DFT results

LaYAgSn [F-43m]
functional: r2SCAN
La-site μ$_{spin}$ magnitude (incl. SOC): 0.21 μB
Y-site μ$_{spin}$ magnitude (incl. SOC): 0.26 μB
total m$_{s}$ (with SOC): 0.93 μB per formula unit

monoclinic CrTl$_{4}$Br$_{7}$ [C2/m]
functional: r²SCAN+U+rVV10
Cr-site μ$_{spin}$ magnitude (incl. SOC): 3.05 μB
total m$_{s}$ (with SOC): 3.07 μB per formula unit

Ta2Co3Ni2 [C2/m]
functional: r2SCAN
Ta-site μ$_{spin}$ magnitude (incl. SOC): 0.17 μB
total m$_{s}$ (with SOC): 2.87 μB per formula unit

orthorhombic FeFr$_{2}$S$_{2}$ [Ibam]
functional: r²SCAN+rVV10
Fe-site μ$_{spin}$ magnitude (incl. SOC): 3.33 μB
total m$_{s}$ (with SOC): 4.00 μB per formula unit

monoclinic PuRb$_{2}$Br$_{4}$Cl$_{2}$ [C2/m]
functional: r²SCAN+rVV10
Pu-site μ$_{spin}$ magnitude (incl. SOC): 3.69 μB

tetragonal CoZr$_{10}$Sb$_{5}$ [I422]
functional: r2SCAN
Co-site μ$_{spin}$ magnitude (incl. SOC): 1.73 μB
total m$_{s}$ (with SOC): 1.43 μB per formula unit

monoclinic Rb$_{3}$PuP$_{2}$O$_{8}$ [C2/m]
functional: r²SCAN+U
Pu-site μ$_{spin}$ magnitude (incl. SOC): 4.29 μB
total m$_{s}$ (with SOC): 4.86 μB per formula unit

monoclinic BaAmP$_{2}$O$_{8}$ [C2/c]
functional: r2SCAN
Am-site μ$_{spin}$ magnitude (incl. SOC): 4.57 μB
total m$_{s}$ (with SOC): 4.83 μB per formula unit

hexagonal InIrGd [P$\bar{6}$2m]
functional: r2SCAN
Gd-site μ$_{spin}$ magnitude (incl. SOC): 7.05 μB

tetragonal Pu$_{2}$BaK$_{2}$O$_{7}$ [I4/mmm]
functional: r2SCAN
Pu-site μ$_{spin}$ magnitude (incl. SOC): 2.50 μB

cubic Co$_{2}$Ta$_{4}$C [Fd$\bar{3}$m]
functional: r2SCAN
Co-site μ$_{spin}$ magnitude (incl. SOC): 1.38 μB
total m$_{s}$ (with SOC): 3.24 μB per formula unit

Mn2RuTe6 [P-31m]
functional: r²SCAN+rVV10
Mn-site μ$_{spin}$ magnitude (incl. SOC): 3.63 μB
Ru-site μ$_{spin}$ magnitude (incl. SOC): 0.34 μB

monoclinic TiInCs$_{2}$I$_{6}$ [C2/m]
functional: r²SCAN+U+rVV10
Ti-site μ$_{spin}$ magnitude (incl. SOC): 1.00 μB

YBiRu2O7 [Imma]
functional: r2SCAN
Ru-site μ$_{spin}$ magnitude (incl. SOC): 1.07 μB

Tl3UGe2Se6 [C2/m]
functional: r²SCAN+rVV10
U-site μ$_{spin}$ magnitude (incl. SOC): 1.24 μB

monoclinic MnEuTlS$_{3}$ [P2$_{1}$/m]
functional: r2SCAN
Eu-site μ$_{spin}$ magnitude (incl. SOC): 6.55 μB
Mn-site μ$_{spin}$ magnitude (incl. SOC): 3.76 μB